Computed values

We ran r²SCAN on tetragonal BaPd₂P₄ (space group I4/mmm) and found that its n(Ba 5p) per atom summed over filled states is 6.0, its occupied Ba 5p band center relative to the Fermi level is -13.67 eV, its n(Pd 4d) per atom summed over filled states is 9.3, its occupied Pd 4d band center relative to the Fermi level is -3.69 eV, its n(P 3p) per atom summed over filled states is 3.6 and its occupied P 3p band center relative to the Fermi level is -4.62 eV.

We ran r²SCAN+rVV10 shifted to the HSE06 gap on triclinic Na₃Fe(NH₃)(CN)₅·7H₂O (space group P-1) and found that its 589 nm refractive index for polarization 41° off the c-axis is 1.58, its 589 nm refractive index for polarization 49° off the c-axis is 1.64 and its refractive index for 589 nm light polarised at an angle of 26° to the a-axis is 1.65.

We ran r²SCAN on tetragonal ScZrInGa (space group P4mm) and found that its average Bader volume per Sc atom is 13.1 Å^3, its average Bader volume per Zr atom is 17.5 Å^3, its average Bader volume per In atom is 27.4 Å^3 and its average Bader volume per Ga atom is 23.3 Å^3.

When triclinic C₁₂H₇ClFN₃ (space group P-1) is calculated with r²SCAN + SOC, the spin-splitting energy ΔE (VB) is 0.00 meV, the valence-band spin-splitting constant is 0.00 eV Å, the conduction band spin-splitting energy is 0.00 meV and the SOC-induced spin-splitting parameter α (conduction band) is 0.00 eV Å.

We ran r²SCAN on C15 HfNi2 (space group Fd-3m) and found that its orbital-resolved DOS at E_F for Hf 5d (eV⁻¹ per Hf atom) is 0.56 and its orbital-resolved DOS at E_F for Ni 3d (eV⁻¹ per Ni atom) is 0.42.

We ran r²SCAN+U on rhombohedral TlNiP₃O₉ (space group R3) and found that its effective valence band density of states (300 K) is 9.6e+20 cm^-3, its VB1–VB2 splitting in the spin channel of the VBM is 0.05 eV and its absolute energy difference between the majority- and minority-spin VBMs is 0.00 eV.

We ran r²SCAN+rVV10 on monoclinic La₄GeTe₂Se (space group P2/m) and found that its real dielectric function ε_1(633 nm) is 4.5 and its imaginary part of the dielectric function at 633 nm is 6.1.

When Bi2NiScO6 (space group Pc) is calculated with r²SCAN+U, the first-neighbor distance r(Ni–O) is 2.07 Å, the first-neighbor distance r(Sc–O) is 2.09 Å and the first-neighbor distance r(Bi–O) is 2.17 Å.

We ran r²SCAN on trigonal LiSrY₂(BO₃)₃ (space group P321) and found that its formation energy from the elements is -3.19 eV/atom.

When monoclinic Y₈NiCu₂ (space group C2/m) is calculated with r²SCAN, the elastic stiffness constant C44 is 32.1 GPa, the elastic stiffness constant C55 is 11.1 GPa, the elastic stiffness constant C66 is 33.5 GPa, the elastic stiffness constant C15 is 0.6 GPa, the elastic stiffness constant C25 is 0.7 GPa and the elastic stiffness constant C35 is -7.0 GPa.

When Tl2Mn(SeO4)2·6H2O (space group P21/c) is calculated with r²SCAN+U, the cell volume per atom is 11.7 Å³ per atom.

When tetragonal BaSrO₂ (space group P4/mmm) is calculated with r²SCAN, the B_0 is 83 GPa.